Calculated properties

compound & case & method & shortest center-to-ligand Y-C distance [Å] & center-to-ligand d_max(Y–C) [Å] & smallest allyl-Y-allyl angle [degrees] & largest allyl-Y-allyl angle [degrees] \\
\hline
gaseous Y(allyl)3⁻ & doublet, anion of: tris(allyl)yttrium & ωB97X-D3(BJ) & 2.502 & 2.629 & 108 & 127 \\